First-principles data

RPBE ΔSCF on r²SCAN+rVV10 geometries run on bare Al(111) slab, surface Al atom (bonded to 8 Al, and to N of the adsorbate; 0.1 Å above the adsorbate-free surface's top heavy atom; one of 2 alike) beside intact adsorbed N2O, 0.91 nm⁻² coverage (remark: its lab check passed, but had no case like this; at best metastable, as a reacted form is lower) finished: binding energy of the Al 2p3/2 photoemission line (zero at the Fermi level, calibrated using one measured line) = 73.00 eV, Al 2p3/2 chemical shift referenced to the substrate's own Al 2p3/2 line = 0.35 eV